formula & space group & case & functional & calculated band-gap energy [eV] & expt. \\
\hline
SrMgS$_{2}$O$_{8}$ & #148 & (0001) biaxial strain, ε = +1.5% & DFT (PBEsol) & 6.0 & - \\
HfO$_{2}$ & #31 & shear strain of +2.25% between the [100] and [010] directions & GW (G0W0@LDA) & 5.6 & unstrained HfO2 (amorphous): band gap 5.7 eV (electron energy loss spectroscopy) \\
Ga$_{2}$SSe$_{2}$ & #8 & - & hybrid DFT (HSE06) & 1.6 & - \\
AlGa$_{2}$NAs$_{2}$ & #44 & - & hybrid DFT (HSE06) & 0.4 & - \\